At the PBEsol ΔSCF on r2SCAN+rVV10 geometries level, a C atom (bonded to 3 H and N; one of 10 alike) of intact adsorbed Ta(NMe2)5 on F/Si(100)-(2×1) (1 ML, one F per dimer atom) (coverage 0.85 per nm²) (remark: not checked against measurements; at best metastable, as a reacted form is lower) shows a core-level C 1s binding-energy shift (relative to C bonded to 3 H and N in gaseous Ta(NMe2)5) of 0.27 eV. According to PBEsol ΔSCF on r2SCAN+rVV10 geometries, a C atom (in C3H12HfN3; bonded to 3 H and N) of the adsorbed product of the step N-Hf(NH2)(NEtMe)2* + NH3 → N-Hf(NH2)2(NEtMe)* + HNEtMe (earlier: Hf(NEtMe)4 binds at N-H and loses NEtMe as HNEtMe, then NH3 replaces the grafted group's NEtMe with NH2, releasing HNEtMe) on β-Si3N4(0001) with 6.0 NH2 and 6.0 NH per nm² (coverage 0.67 per nm²) (remark: not checked against measurements; the product may have lower forms) has a core-level C 1s binding-energy shift (relative to C bonded to 3 H and N in gaseous Hf(NEtMe)4, a mean over 4 such atoms) of -1.32 eV. At the r2SCAN ΔSCF on r2SCAN+rVV10 geometries level, a C atom (in C2H6Al; bonded to 3 H and Al; C-Al 1.95 Å) of the adsorbed product of the step AlMe3 → AlMe2* + Me* on clean (110) surface of InAs (coverage 0.64 per nm²) (remark: not checked against measurements; the product may have lower forms) shows a core-level C 1s binding-energy shift (relative to C bonded to 3 H and Al in gaseous AlMe3) of -1.28 eV, an initial-state part of the C 1s shift (relative to C bonded to 3 H and Al in gaseous AlMe3) of 0.38 eV and a final-state (screening) part of the C 1s shift (relative to C bonded to 3 H and Al in gaseous AlMe3) of -1.66 eV. At the r2SCAN ΔSCF on r2SCAN+rVV10 geometries level, a C atom (bonded to 3 H and N; one of 8 alike) of intact adsorbed Ge(NMe2)4 on clean Cu(111) (coverage 1.14 per nm²) (remark: not checked against measurements; the hole is probably overscreened in this small cell) shows a core-level C 1s binding-energy shift (relative to C bonded to 3 H and N in gaseous Ge(NMe2)4, after adding the adsorbate-free surface's work function) of -0.31 eV and a final-state (screening) part of the C 1s shift (relative to C bonded to 3 H and N in gaseous Ge(NMe2)4, after adding the adsorbate-free surface's work function) of -2.17 eV.